Calculated properties

We ran optB88-vdW//r²SCAN+rVV10 on the reaction O-H* + WF6 → O-WF5* + HF at a full inhibitor layer of bis(dimethylamino)dimethylsilane (bound by SiMe2(NMe2)2 + H* → SiC4H12N* + C2H7N; 1.8 per nm²) on amorphous Al2O3 with 7.2 OH per nm² (1.11 nm² cell) (remark: not checked against measurements; one patch of a glass that a learned potential made; the slab has a lower form; the top may be a constrained point on the way into the layer) and found that its ΔETS (vs. separated reactants) is 0.07 eV and its ΔETS, inhibited minus uninhibited surface, each at its best site is 0.70 eV. When ordered Sb-for-As substitution (1 per 8 As sites) in GaAs in F-43m, cubic (neutral Ga8As7Sb supercell, space group F-43m, (111)[11-2] shear, all other stress components relaxed) is calculated with DFT (r2SCAN), the Ga-Sb bond length (most elongated bond of this type) under a shear strain of 0% is 2.571 angstrom, the Ga-Sb bond length (most elongated bond of this type) under a shear strain of 1.4% is 2.575 angstrom, the Ga-Sb bond length (most elongated bond of this type) under a shear strain of 3.5% is 2.578 angstrom, the Ga-Sb bond length (most elongated bond of this type) under a shear strain of 7% is 2.586 angstrom, the Ga-Sb bond length (most elongated bond of this type) under a shear strain of 10.5% is 2.593 angstrom and the Ga-Sb bond length (most elongated bond of this type) under a shear strain of 14% is 2.601 angstrom. When a surface Si atom (bonded to 3 Si, and to C of the adsorbate; 0.4 Å below the adsorbate-free surface's top heavy atom; one of 4 alike) beside intact adsorbed pyrrole on adsorbate-free Si(100) with buckled Si-Si dimers in a p(2×2) arrangement (0.85 nm⁻² coverage) is calculated with r²SCAN on r²SCAN+rVV10 geometries, the Bader charge on Si in the ground state is 0.52 e, the final-state Bader charge of Si, including the core-hole charge is -0.83 e and the range of initial-state Si 2p3/2 core-level shifts among like atoms (max − min) is 0.16 eV. We ran DFT (PBEsol) on L12 Mg3In (remark: not checked against measurements) and found that its ρ₀λ figure of merit in the constant-mean-free-path approximation is 9.02 ×10⁻¹⁶ Ω m². We ran B3LYP-D4/C-PCM on the first transition state for cleavage of the Si–Ge bond in the SiGe cluster model Si(SiH3)2(OH)-GeH3 by HF2⁻ in aqueous solution (3 further explicit waters, etchant at 1 mol/L, associative path; at this point: Si-F forms and 2 H transfers) and found that its Si–Ge distance to the leaving group is 2.454 angstrom, its magnitude of the imaginary vibrational frequency is 103 1/cm, its length of the partially formed Si-F bond is 2.118 angstrom and its ∠(forming bond, bond to LG) is 179 degrees. We ran ωB97M-V/C-PCM//B3LYP-D4 on the wet-etch step in which H2SO4 in water breaks the In-O bond of the In2O3 cluster model In(OH)2(H2O)-OIn(OH)2(H2O) (route starting with metal binding of the new group, in 1 M pre-associated etchant with 3 extra explicit solvent waters) (remark: this method missed its lab check; the metal has fewer neighbors than in many solids, so may react far more easily than its film; the metal may hold too few waters; ωB97M-V's barriers on metals are below measured ones; forms with a further bridge, which can be much lower, were left out) and found that its Gibbs free energy of activation ΔG‡ at 25 °C for the greatest climb from the reactants or any previously reached minimum is 75.0 kJ/mol and its lg(k/s⁻¹) per bond from Eyring theory at 25 °C and c(preassociated etchant) = 1 mol/L is -0.3. We ran r²SCAN+SOC on Nb5Si3 in I4/mcm, tetragonal (after r2SCAN structural relaxation) and found that its specific Sharvin conductance, (001) plane is 0.420 ×10¹⁵ S/m², its specific Sharvin conductance, (100) plane is 0.402 ×10¹⁵ S/m², its specific Sharvin conductance, (110) plane is 0.408 ×10¹⁵ S/m², its specific Sharvin conductance, (101) plane is 0.411 ×10¹⁵ S/m² and its specific Sharvin conductance, (111) plane is 0.412 ×10¹⁵ S/m². We ran RPBE ΔSCF on r²SCAN+rVV10 geometries on an S atom (bonded to C, and to Rh of the surface) of intact adsorbed COS on clean Rh(111) surface (1.01 nm⁻² coverage) (remark: its lab check passed, but had no case like this; at best metastable, as a reacted form is lower) and found that its S 2p3/2 binding energy (referenced to the Fermi level, calibrated to one measured line) is 163.44 eV. When an ordered monolayer of the sulfonic acid C8H18O3S (R-SO3H → RSO3* + H*, R = octyl, H* on a surface anion) on clean Cu2O(111) surface is calculated with r²SCAN+rVV10 on rev-vdW-DF2 geometries (remark: not checked against measurements; a non-stoichiometric surface may be more stable; a small difference, which magnifies errors; at one density or more, not every molecule is bonded to the surface; at one density or more, protons moved, so the layer isn't quite the equation's product; at one density or more, includes a rearrangement of the surface), the reaction energy per additional molecule as coverage goes from 3.23 to 4.84 nm⁻² (negative if favourable) is -1.3 eV. When CH3C(CH2)N(ads) → CH3CN(ads) + CH2(ads) on Cu(111) is calculated with harmonic transition-state theory on rev-vdW-DF2 (remark: this method missed its lab check on barriers), the log10 of the forward rate coefficient in s⁻¹ at 200 °C is -0.5, the log10 of the forward rate coefficient in s⁻¹ at 300 °C is 2.0, the log10 of the forward rate coefficient in s⁻¹ at 400 °C is 3.8 and the log₁₀(k_−1/s⁻¹), reverse step, per site with θ = 1 for each reacting adsorbate, T = 300 °C is 8.1. When the gas-phase protolysis Mo(N(CH3)2)4 + HCl → Mo(N(CH3)2)3Cl + HN(CH3)2 is calculated with PW6B95-D3(BJ)//ωB97X-D3(BJ) (remark: the same calculation in ωB97M-V missed its lab check on transition metals' reaction enthalpies), the H(products) − H(reactants) at 298 K is -69.3 kJ/mol. We ran hybrid DFT (HSE06) on the Ru_Sc defect in ScAl7N8 in Cm, monoclinic (ordered alloy, chemical potentials referenced to the elemental phases) (remark: a hybrid suits this metal reservoir poorly; not checked against measurements) and found that its formation energy E_f of the defect with charge -1 for a Fermi level at the top of the valence band is 9.96 eV and its formation energy E_f of the defect with charge -2 for a Fermi level at the top of the valence band is 14.28 eV. We ran rev-vdW-DF2 on the gas-to-solid reaction forming one TiSi2(s) from TiCl4(g) and 4 SiH2I2(g), with 2 SiI2(g), 4 HCl(g) and 4 HI(g) as by-products (remark: this method missed its lab check, putting depositions too far uphill) and found that its reaction energy (electronic) is 7.88 eV, its ΔG_rxn (200 °C, each gas at 1 bar) is 4.53 eV, its ΔG_rxn (300 °C, each gas at 1 bar) is 3.90 eV and its ΔG_rxn (400 °C, each gas at 1 bar) is 3.26 eV. We ran r²SCAN+rVV10 on rescaled rev-vdW-DF2 geometries on Ti in place of one Mo atom 0.7 Å below the stepped Mo(321) surface (remark: the same calculation in rev-vdW-DF2 missed its lab check on pure metals) and found that its formation energy of substitutional Ti on the Mo site (referenced to the elemental solids) is -1.00 eV and its solute segregation energy (zero at the corresponding site 4.0 Å deep, negative where this site is more stable) is -0.13 eV. We ran hybrid DFT (HSE06) on the Au_Hf defect in monoclinic HfO2 (charge -2, spin 1/2, about C1 symmetry, nucleus: O with 3 Hf at 2.13 to 2.18 Å and 1 Au at 2.23 Å, 2.23 Å from the atom with the most spin) and found that its ¹⁷O A_iso is -70.9 MHz, its ¹⁷O axial hyperfine parameter b with A∥ = a + 2b is -20.6 MHz, its oxygen-17 quadrupole coupling constant (QCC) is -2.37 MHz, its EFG asymmetry parameter η is 0.40, its spin-up minus spin-down electron count in the atom's Voronoi cell is 0.122 electrons and its PAW-sphere s spin population of the atom is 0.009 electrons. When O_i–H_i in bixbyite In2O3 (charge 0, spin 1/2, about C1 symmetry, nucleus: In with 7 O at 2.16 to 2.39 Å and 1 H at 2.43 Å, 2.18 Å from the atom with the most spin) is calculated with r²SCAN on HSE06 geometries (remark: this charge is never the stable one; the isotropic part lacks core polarization), the indium-115 isotropic HFC constant is -145 MHz and the b(¹¹⁵In) (A∥ = a + 2b) is 3.20 MHz. When the reaction Si-O + H2S → Si-SH + H-O of one molecule with one Si-O bond in amorphous SiO2 (at one 1.64 Å bond picked for a low product, with the attacked Si bonded to 4 O, and the leaving O to 2 Si at an angle of 128° to the bond) is calculated with rev-vdW-DF2 on r²SCAN+rVV10 geometries (remark: the same calculation in r2SCAN+rVV10 missed its lab check on reaction energies; a learned potential made the glass), the net reaction energy E_rxn (reference: molecule in vacuum and empty glass matrix, negative values favorable) is 0.01 eV. We ran DFT (r2SCAN) on an In atom (neighbours O at 2.06, 2.12, 2.16, 2.18 and 2.24 Å; nearest metal Zn at 2.92 Å; 4.49 Å from the defect) at interstitial H (charge 0; as a hydroxyl; nearest metals Ga at 2.1 Å, Ga at 2.4 Å, Zn at 2.4 Å, Ga at 2.6 Å and Ga at 3.3 Å) in amorphous oxide with a metal composition of In:Ga:Zn = 1:4:1 (remark: not checked against measurements; a learned potential made the glass; it may ionize in a larger cell; this method's Ga and In couplings were 30 to 70% too small in two measured radicals; the isotropic part lacks core polarization; this form is never the stable one in HSE06) and found that its isotropic ¹¹⁵In HFCC is 58.8 MHz, its principal value of A(¹¹⁵In) with the smallest magnitude is 58.5 MHz, its principal ¹¹⁵In hyperfine coupling constant of intermediate magnitude is 58.9 MHz and its ¹¹⁵In A-tensor principal value (largest by absolute value) is 59.2 MHz. We ran scalar-relativistic r²SCAN on a free pair of neutral lithium and sodium atoms (lowest electronic state identified) and found that its ε_HOMO(R = 1.2 Å) is -3.92 eV, its ε_HOMO(R = 1.3 Å) is -3.86 eV, its ε_HOMO(R = 1.4 Å) is -3.81 eV, its ε_HOMO(R = 1.5 Å) is -3.76 eV, its ε_HOMO(R = 1.6 Å) is -3.71 eV and its ε_HOMO(R = 1.8 Å) is -3.61 eV. We ran ωB97M-V//ωB97X-D3(BJ) on gaseous TaF4(thf) (name: tetrafluoro(tetrahydrofuran)tantalum) (remark: not checked against measurements) and found that its IE_ad is 6.04 eV. We ran DLPNO-CCSD(T)/CBS//B3LYP-D4 plus ωB97M-V/SMD solvation with no outer waters on [Au(H2O)2]⁺ + I⁻ ⇌ [AuI(H2O)] + H2O in water (remark: the same calculation in ωB97M-V/SMD missed its lab check; the method's mean absolute error on like measurements is 9.5 log units) and found that its base-10 logarithm of the binding constant K at 25 °C is 21.5. When GeHFCl2 → GeFCl2 + H (gas phase) is calculated with r²SCAN-D4//ωB97X-D3(BJ) (remark: not checked against measurements), the bond cleavage energy at 0 K is 3.25 eV. We ran r²SCAN+rVV10 on a shorted metal-ferroelectric-metal structure of Pca2_1 Hf0.5Zr0.5O2(001) with Mo(110) as top and bottom electrodes (8 cation planes thick, ordered alloy, bcc Mo strained to fit the film, abrupt single-domain model, polarization counted from cubic fluorite, with 1/2 O removed for each outermost cation at its top interface, polarized away from the top interface, planes counted from the interface that the polarization points away from) (remark: not checked against measurements) and found that its N(EF) in cation plane 7 is 0.0077 per eV per cation and its N(EF) in cation plane 8 is 0.16 per eV per cation. When Be solute atom at an Ga lattice site near the I1 SF on (0001) of GaN in P6_3mc, hexagonal (net charge -1 e) is calculated with HSE06 on r²SCAN geometries (remark: not checked against measurements), the dopant segregation energy at the site closest to the fault plane, taken from the side of the polar fault with the lower dopant energy, negative values meaning segregation is favored is 0.086 eV and the minimum segregation energy over sites near the planar fault, for the side of the polar fault on which the defect has the lower energy, negative if bound to the fault is -0.003 eV.